Computed values

| Compound | Space group | System | Method | Remark | Result |
|---|---|---|---|---|---|
| 4H-carborundum | - | Al$_{\mathrm{Si}}$ center, polytype 4H, site Si_h, q = -1, N$_{def}$ = 1E20 cm^-3, carrier scattering excluded | r2SCAN + T-matrix and Boltzmann transport | this method missed its lab check on dopants that give free carriers | avg. phonon-defect scattering rate (ΔM only, f = 2 THz) 0.00011 ns⁻¹; avg. phonon-defect scattering rate (ΔM only, f = 3 THz) 0.00059 ns⁻¹; avg. phonon-defect scattering rate (ΔM only, f = 4 THz) 0.0020 ns⁻¹; avg. phonon-defect scattering rate (ΔM only, f = 6 THz) 0.013 ns⁻¹; avg. phonon-defect scattering rate (ΔM only, f = 8 THz) 0.074 ns⁻¹; avg. phonon-defect scattering rate (ΔM only, f = 12 THz) 0.41 ns⁻¹ |
| sapphire (aluminium oxide) | - | Sr$_{\mathrm{Al}}$ center, 1E20 defects/cm3 of charge -1, Sr relaxes away from the ideal site, phonon scattering by carriers not included | r2SCAN + T-matrix and Boltzmann transport | this method missed its lab check on dopants that give free carriers | avg. phonon-defect scattering rate (ΔM only, f = 2 THz) 0.44 ns⁻¹; avg. phonon-defect scattering rate (ΔM only, f = 3 THz) 3.2 ns⁻¹; avg. phonon-defect scattering rate (ΔM only, f = 4 THz) 19 ns⁻¹; avg. phonon-defect scattering rate (ΔM only, f = 6 THz) 210 ns⁻¹; avg. phonon-defect scattering rate (ΔM only, f = 8 THz) 86 ns⁻¹; avg. phonon-defect scattering rate (ΔM only, f = 12 THz) 41 ns⁻¹ |
| rhombohedral IGZO (ZnInGaO$_4$) | R3m, #160 | Ta$_{\mathrm{Ga}}$ center, modeled as ordered, q = +2 defects at 1E20/cm³, no phonon scattering by electrons or holes | HSE06 (partly with r2SCAN force constants) + T-matrix and Boltzmann transport | the same calculation in r2SCAN missed its lab check on dopants that give free carriers; the real, disordered material conducts heat much less well | avg. phonon-defect scattering rate (ΔM only, f = 0.5 THz) 0.014 ns⁻¹; avg. phonon-defect scattering rate (ΔM only, f = 1 THz) 0.24 ns⁻¹; avg. phonon-defect scattering rate (ΔM only, f = 1.5 THz) 1.5 ns⁻¹; avg. phonon-defect scattering rate (ΔM only, f = 2 THz) 6.1 ns⁻¹; avg. phonon-defect scattering rate (ΔM only, f = 3 THz) 13 ns⁻¹; avg. phonon-defect scattering rate (ΔM only, f = 4 THz) 47 ns⁻¹ |